Computed values

Calculations on Hf2TaIn [P4/mmm] with HSE06 hybrid DFT (remark: without LO-TO splitting) yield a highest optical phonon frequency at Γ of 166 cm⁻¹.